First-principles data

unterminated a-InGaZnO₄ slab, etch step PF3(g) → F (on 1 In and 1 Zn) + PF2 (on 1 O) (PF3 breaking its P-F bond), 1.16 nm² cell; r2SCAN+rVV10 (remark: not checked against measurements; one patch of a glass that a learned potential made); reactant adsorption energy (negative if bound) -0.74 eV; reaction energy from separated reactants to product -1.51 eV
dissociative ionization of gaseous TiH₄ by electron impact to give rearranged TiH₃⁺, neutral H and 2 outgoing electrons; ωB97M-V//ωB97X-D3(BJ) (remark: not checked against measurements); thermodynamic threshold (T = 0 K) 9.32 eV